Calculated properties

gaseous BCl2(NiPr2), name: dichloro(diisopropylamino)borane by B2GP-PLYP-D3(BJ)//ωB97X-D3(BJ) (remark: not checked against measurements; the ion is at best metastable) => anion vertical detachment energy 1.41 eV
gaseous GaMe3(thf), name: trimethyl(tetrahydrofuran)gallium by ωB97M-V//ωB97X-D3(BJ) (remark: not checked against measurements; the ion is at best metastable) => anion vertical detachment energy (the anion is in loosely held pieces) 0.81 eV
gaseous CoCp(CO)(NMe3), name: carbonyl(cyclopentadienyl)(trimethylamine)cobalt by B2GP-PLYP-D3(BJ)//ωB97X-D3(BJ) (remark: not checked against measurements; spin-contaminated) => anion vertical detachment energy (the anion is in loosely held pieces) 1.22 eV
gaseous Pt(OH)(acac), name: (acetylacetonato)(hydroxo)platinum by B2GP-PLYP-D3(BJ)//ωB97X-D3(BJ) (remark: not checked against measurements; spin-contaminated) => anion vertical detachment energy 2.47 eV
gaseous Ni(CO)2(NCMe), name: (acetonitrile)dicarbonylnickel by ωB97M-V//ωB97X-D3(BJ) (remark: not checked against measurements) => anion vertical detachment energy 0.57 eV
gaseous TiCl3(NMe2), name: trichloro(dimethylamido)titanium by CCSD(T)//ωB97X-D3(BJ) (remark: not checked against measurements; a large triples correction) => anion vertical detachment energy 2.33 eV
gaseous NiH(dmamp), name: (1-dimethylamino-2-methyl-2-propoxo)hydridonickel by B2GP-PLYP-D3(BJ)//ωB97X-D3(BJ) (remark: not checked against measurements; an electronic state is unsure) => anion vertical detachment energy 1.56 eV
gaseous PdCp2, name: bis(cyclopentadienyl)palladium by PBE0-D3(BJ)//ωB97X-D3(BJ) (remark: not checked against measurements; lacks the spin-orbit correction) => anion vertical detachment energy (the anion is rearranged) 2.01 eV